{"formula": "Nb5Cu intermetallic", "sg": "P4/mmm", "xc": "PET-OMat-S (machine-learned potential)", "bulk elastic modulus [GPa]": 169}
{"formula": "Ir4CuPd5", "sg": "P2/m", "xc": "GGA-PBEsol", "bulk elastic modulus [GPa]": 260}
{"formula": "sodium silver thallium chloride (NaAg2TlCl6)", "sg": "R3", "xc": "WC", "bulk elastic modulus [GPa]": 32}
{"formula": "C1 Hf1 N3 Ta3", "sg": "Pm-3m", "xc": "HSE03", "bulk elastic modulus [GPa]": 338}
{"formula": "TiMoSi", "sg": "Ima2", "xc": "GGA-PBEsol", "bulk elastic modulus [GPa]": 201}
{"formula": "Ba4SbP", "sg": "P4/mmm", "xc": "MACE-MPA-0 (machine-learned potential)", "bulk elastic modulus [GPa]": 30}
{"formula": "In2 Sb1 Te1", "sg": "P4/mmm", "xc": "HSE06 hybrid DFT", "bulk elastic modulus [GPa]": 53}
{"formula": "magnesium vanadium germanide (MgVGe)", "sg": "P4/nmm", "xc": "PET-MAD-S 1.6 (machine-learned potential)", "bulk elastic modulus [GPa]": 92}
{"formula": "Na2YAgI5Br", "sg": "P1", "xc": "r2SCAN meta-GGA", "bulk elastic modulus [GPa]": 13}
{"formula": "SnTi2S6", "sg": "C2/m", "xc": "rVV10", "bulk elastic modulus [GPa]": 38}
{"formula": "GeSi3C3Sn", "sg": "Amm2", "xc": "PET-OMat-S (machine-learned potential)", "bulk elastic modulus [GPa]": 131}
{"formula": "SrPdPt2O6", "sg": "Cmmm", "xc": "SOGGA", "bulk elastic modulus [GPa]": 197}